DFT results

crystal	symmetry	functional	result
orthorhombic Cs₂AgAlAs₂	Ibam	r2SCAN+rVV10	effective mass of holes in the c direction 0.49 m_e; a-axis hole mass m_h,a 0.69 m_e; hole mass along the b-axis 4.6 m_e
rhombohedral CeAg₈Se₆	R-3	r²SCAN	valence-band hole effective mass within the ab plane 1.8 m_e; effective mass of holes in the c direction 2.4 m_e
orthorhombic Li₅ScCl₈	Cmmm	r²SCAN	a-axis hole mass m_h,a 2.8 m_e; hole mass along the b-axis 2.9 m_e; effective mass of holes in the c direction 6.0 m_e
monoclinic Sr₂MgMoO₆ (strontium magnesium molybdate)	P2₁/c	r²SCAN	hole mass along the b-axis 2.0 m_e; a-axis hole mass m_h,a 2.0 m_e; hole effective mass perpendicular to the ab plane 4.7 m_e
orthorhombic CsCdPdF₅	Imma	r²SCAN	a-axis hole mass m_h,a 0.51 m_e; effective mass of holes in the c direction 13 m_e; hole mass along the b-axis 19 m_e
orthorhombic lanthanum yttrium oxide	-	r²SCAN	effective mass of holes in the c direction 2.6 m_e; a-axis hole mass m_h,a 3.3 m_e; hole mass along the b-axis 3.5 m_e
monoclinic TiF₄ (titanium tetrafluoride)	C2/c	r2SCAN+rVV10	hole mass along an axis tilted 4° from [10−1] 3.3 m_e; hole mass along the b-axis 3.5 m_e; hole effective mass at 24° from the c* axis 39 m_e
monoclinic ZnMnO(PO₄)	C2/c	r2SCAN+U	m_h* (2° from c) 1.7 m_e; valence-band hole effective mass at an angle of 2° to the reciprocal axis a* 4.5 m_e; hole mass along the b-axis 4.6 m_e
trigonal Pm₂TeS₂	P-3m1	r2SCAN+rVV10	valence-band hole effective mass within the ab plane 0.63 m_e; effective mass of holes in the c direction 0.44 m_e
monoclinic Sb₂O₂(Se₂O₅)(SeO₃)₂	Pc	r²SCAN	effective mass of holes in the c direction 1.2 m_e
monoclinic Na₂Sr₂US₆	C2/m	r2SCAN+rVV10	hole mass along an axis tilted 6° from [101] 1.5 m_e; hole mass along the b-axis 1.6 m_e; hole mass along an axis tilted 10° from [10−1] 4.5 m_e
monoclinic Tl₃SmHo₂S₆	C2/m	r2SCAN+rVV10	hole effective mass perpendicular to the ab plane 0.20 m_e; a-axis hole mass m_h,a 0.59 m_e; hole mass along the b-axis 0.59 m_e
monoclinic C₁₀H₁₆MgO₁₄	P2/m	r2SCAN+rVV10	valence-band hole effective mass at an angle of 6° to the reciprocal axis a* 1.4 m_e; m_h* (6° from c) 17 m_e
monoclinic CsCu₃Zn₂V₂O₁₀Cl	C2	r²SCAN	m_h at 8° to [100] 2.6 m_e; hole effective mass at 8° from the c* axis 3.3 m_e; hole mass along the b-axis 3.5 m_e
monoclinic Rb₂ZrSi₂O₇	P2₁/m	r²SCAN	hole mass along the b-axis 1.4 m_e; hole effective mass along [101] 2.1 m_e; hole mass along an axis tilted 14° from [10−1] 34 m_e
TmCuS2	Pnma	r²SCAN	hole mass along the b-axis 0.74 m_e; effective mass of holes in the c direction 1.3 m_e; a-axis hole mass m_h,a 2.1 m_e
orthorhombic KBe₂PH₂	Cmcm	r²SCAN	a-axis hole mass m_h,a 0.53 m_e; effective mass of holes in the c direction 1.5 m_e; hole mass along the b-axis 3.3 m_e
trigonal Rb₃Na(TeO₃)₂	P-3m1	r²SCAN	valence-band hole effective mass within the ab plane 19 m_e; effective mass of holes in the c direction 14 m_e
BaLu2Se4	Pnma	r2SCAN+rVV10	a-axis hole mass m_h,a 0.31 m_e; effective mass of holes in the c direction 1.3 m_e; hole mass along the b-axis 1.9 m_e
rhombohedral Li₂TlBiCl₆	R-3	r2SCAN+rVV10	valence-band hole effective mass within the ab plane 0.92 m_e; effective mass of holes in the c direction 0.76 m_e
beta-molybdenum trioxide	-	r²SCAN	hole mass along the b-axis 2.4 m_e; a-axis hole mass m_h,a 2.4 m_e; hole effective mass perpendicular to the ab plane 3.7 m_e
tetragonal Rb₃Mg₂I₂Br₅	I4/mmm	r2SCAN+rVV10	valence-band hole effective mass within the ab plane 3.7 m_e; effective mass of holes in the c direction 1.5 m_e
monoclinic Ca₆As₂PBr₃	C2/m	r2SCAN+rVV10	hole mass along the b-axis 1.6 m_e; a-axis hole mass m_h,a 1.6 m_e; hole effective mass perpendicular to the ab plane 3.1 m_e
monoclinic Na₃LiTh₂Se₆	C2/m	r2SCAN+rVV10	valence-band hole effective mass at an angle of 15° to the reciprocal axis a* 2.2 m_e; hole mass along the b-axis 2.2 m_e; m_h* (15° from c) 2.8 m_e
monoclinic CoMnSc₂O₆	P2₁/c	r2SCAN+U	a-axis hole mass m_h,a 1.1 m_e; hole mass along the b-axis 1.4 m_e; hole effective mass perpendicular to the ab plane 37 m_e
K3Pr3ZrS8	R-3m	r2SCAN+rVV10	valence-band hole effective mass within the ab plane 0.69 m_e; effective mass of holes in the c direction 7.0 m_e
K2PdC2	P-3m1	r²SCAN	effective mass of holes in the c direction 0.27 m_e
monoclinic KMoP₂O₇	P2₁/c	r2SCAN+U	hole mass along an axis tilted 12° from [101] 40 m_e; hole mass along the b-axis 49 m_e
monoclinic Cs₂NaTlCl₄	P2/m	r2SCAN+rVV10	m_h at 4° to [100] 1.3 m_e; hole mass along the b-axis 2.0 m_e; hole effective mass at 4° from the c* axis 2.4 m_e
trigonal BaPdPtO₆	P312	r²SCAN	valence-band hole effective mass within the ab plane 5.1 m_e
rhombohedral K₃Na₅Cl₈	R-3m	r2SCAN+rVV10	valence-band hole effective mass within the ab plane 3.9 m_e; effective mass of holes in the c direction 3.5 m_e
LiTl(BF4)2	R-3	r²SCAN	valence-band hole effective mass within the ab plane 4.1 m_e